Formula, Symmetry, Method, Maximum magnetic moment on an individual atom [μB], Spontaneous magnetization [T], Fermi-level spin polarization magnitude [%], FM stabilisation energy against the most favourable competing order [meV per magnetic atom]
Mn6P2N, C2/m, DFT (PBEsol), 1.83, 0.00, 0.0, -24
YMnIn, "P3m1, no. 156", r2SCAN meta-GGA, 4.01, 0.00, 5, -115